Computed values

r2SCAN with HSE06 band edges run on PbTiO3 (C2/c), Al on Ti's site, site 4e at 0 0.43 0.25, in the growth that favours it most (remark: further charges may be stable) finished: E_form (EF at midgap) = 0.22 eV
r²SCAN run on La2Pt2Cu (Immm) finished: quadrupole asymmetry parameter for lanthanum = 0.28, EFG tensor eigenvalue Vzz for Pt = 39.5 ×10²¹ V/m², quadrupole asymmetry parameter for platinum = 0.30
r²SCAN run on Y3Au2Al7 (Cmmm), 197Au Mössbauer spectrum finished: quadrupole splitting ΔEQ of Au = 0.34 mm/s, EFG tensor eigenvalue Vzz for Au = 2.95 ×10²¹ V/m², quadrupole asymmetry parameter for gold = 0.67
DD-RSH-CAM run on Bi6CaO20V4 (P-1, no. 2), O vacancy, 2i Wyckoff site with reduced coordinates (0.06, 0.81, 0.42) (remark: further charges may be stable) finished: (1+/2+) CTL below the CBM = 1.70 eV, donor ionization energy (0/1+) = 0.73 eV
r2SCAN with spin–orbit coupling run on Ge2Mn6Sn4Zr (P6/mmm, no. 191) finished: orbital moment μL of Mn for spins parallel to the c axis = 0.017 μB, orbital moment per Mn atom (M ∥ a) = 0.017 μB
r2SCAN+rVV10 with HSE06 band edges run on Bi2Se3O10(100) with a BaSe3(101) overlayer (remark: this method missed its lab check) finished: barrier height for electrons going from Bi2Se3O10 to BaSe3 = 1.23 eV
r2SCAN+rVV10 run on Bi6CoIr (C2/m, no. 12), 193Ir Mössbauer parameters finished: quadrupole splitting ΔEQ of Ir = -0.39 mm/s, EFG tensor eigenvalue Vzz for Ir = -2.48 ×10²¹ V/m², quadrupole asymmetry parameter for iridium = 0.31
r2SCAN with spin–orbit coupling run on Ni9SiV2 (P4/mmm, no. 123) finished: magnetocrystalline anisotropy K = 0.15 MJ/m³, magnetocrystalline anisotropy (MCA) = 0.061 meV per magnetic atom
r2SCAN with spin–orbit coupling run on Fe2In5Sc4 (P2/m, no. 10) finished: magnetocrystalline anisotropy K = 0.12 MJ/m³, magnetocrystalline anisotropy (MCA) = 0.089 meV per magnetic atom
r²SCAN run on Au2La3Rh7 (R-3m, no. 166), 197Au Mössbauer parameters finished: quadrupole splitting ΔEQ of Au = -3.20 mm/s, EFG tensor eigenvalue Vzz for Au = -30.2 ×10²¹ V/m², quadrupole asymmetry parameter for gold = 0.00
r2SCAN with HSE06 band edges run on titanite-type CaGe2O5 (C2/c, no. 15), Al at the Ge position, 4a site, fractional coordinates 0, 0, 0, growth limit where the defect forms most readily (remark: further charges may be stable) finished: formation energy at the VBM for charge state 0 = 1.45 eV, formation energy at the VBM for charge state -1 = 3.13 eV
r²SCAN run on Ba3N8NpRe2 (P-3m1, no. 164) finished: ΔHf = -1.05 eV per atom
r2SCAN+rVV10 run on Cs2Rb2HgSb2 (R-3m) finished: EFG tensor eigenvalue Vzz for Hg = -66.7 ×10²¹ V/m², quadrupole asymmetry parameter for mercury = 0.00, Hg quadrupolar coupling magnitude = 624 MHz, highest NQR transition frequency for Hg = 312 MHz
r²SCAN run on Ag3Al4AuCa2 (P-4m2, no. 115) finished: EFG tensor eigenvalue Vzz for Au = 2.22 ×10²¹ V/m², quadrupole asymmetry parameter for gold = 0.00
HSE06 run on silicon (Si), substitutional Cl finished: (1+/2+) CTL above the VBM = 0.22 eV, (1+/2+) CTL below the CBM = 0.93 eV, (0/1+) CTL above the VBM = 0.77 eV, donor ionization energy (0/1+) = 0.37 eV
r²SCAN run on MgIr2Ga (P4/mmm) finished: Ir quadrupolar coupling magnitude = 22.9 MHz, highest NQR transition frequency for Ir = 11.4 MHz